Simulation summary

Within GGA-PBEsol, the fcc Cu(111) / Rh2Si-terminated MnP-type RhSi(101) junction (listed from the bottom up, matched at 20:4 surface cells, strained by up to 1.8%, each crystal's close-packed rows turned from the last one's by 10°) (remark: the same calculation in r2SCAN missed its lab check; an idealized interface) is found to have a work of adhesion of RhSi on Cu of 2.89 J/m2. the coincidence interface of tetragonal MoSi2(110) with β-Si3N4(0001) (matched at 3:1 surface cells, rotated by 29.9°, Si3N4 strained by 3.1% and 2.8%) was studied in GGA-PBEsol (remark: the same calculation in r2SCAN missed its lab check; an idealized interface; a lower structure may exist), where its thermodynamic work of adhesion equals 2.46 J/m2 and its separation energy of the interface, with interfacial atoms staying on their original sides equals 2.46 J/m2. Within RPBE, the hcp Ru(0001) / 4 atomic planes of bcc Ta(110) / hcp Ru(0001) junction (listed from the bottom up, matched at 11:9:11 surface cells, strained by up to 0.1%, each crystal's close-packed rows turned from the last one's by 5° then 5°) (remark: the same calculation in r2SCAN missed its lab check; an idealized interface) is found to have a work of adhesion between the Ta and the upper Ru of 4.60 J/m2. Within r²SCAN, the bcc Mo(110) / C11b Re2Al(103) junction (listed from the bottom up, matched at 6:2 surface cells, strained by up to 2.8%, close-packed rows parallel) (remark: this method missed its lab check; an idealized interface; it has moments that may be an artifact) is found to have a work of adhesion of Re₂Al on Mo of 5.94 J/m2. hcp Ru(0001) capped with FeB-type TiSi(010) (listed from the bottom up, matched at 15:3 surface cells, strained by up to 1.6%, each crystal's close-packed rows turned from the last one's by 8°) was studied in GGA-PBEsol (remark: the same calculation in r2SCAN missed its lab check; an idealized interface), where its work of adhesion of TiSi on Ru equals 4.62 J/m2. Within RPBE, the bcc Mo(110) / L12 Al3Lu(111) junction (listed from the bottom up, matched at 18:4 surface cells, strained by up to 2.3%, close-packed rows parallel) (remark: the same calculation in r2SCAN missed its lab check; an idealized interface) is found to have a work of adhesion of Al₃Lu on Mo of 3.16 J/m2. Within RPBE, the (110) BCC W/(111) FCC Al stack (listed from the bottom up, matched at 14:15 surface cells, strained by up to 1.6%, each crystal's close-packed rows turned from the last one's by 11°) (remark: the same calculation in r2SCAN missed its lab check; an idealized interface) is found to have a W_adh, Al on W of 3.48 J/m2. Within RPBE, the MnP-type NiSi(010) / 4 atomic planes of hcp Ru(0001) / MnP-type NiSi(010) junction (listed from the bottom up, matched at 3:13:3 surface cells, strained by up to 2.8%, each crystal's close-packed rows turned from the last one's by 3° then 3°) (remark: the same calculation in r2SCAN missed its lab check; an idealized interface; a lower structure may exist) is found to have a work of adhesion of the interface between Ru and the upper NiSi of 3.48 J/m2.